Computed values

r²SCAN gives D022 NbGa₃ a c-axis resistivity scaling figure of merit (ρ_0λ) of 42.47 10⁻¹⁶ Ω m².

r²SCAN gives α-Ta₂C (-2.4% biaxial strain in the (0001) plane) a c-axis resistivity scaling figure of merit (ρ_0λ) of 20.31 10⁻¹⁶ Ω m², an energy difference ΔE with respect to the unstrained lattice of 30.87 meV atom⁻¹ and an average in-plane normal stress (+ tensile, − compressive) of -15.45 GPa.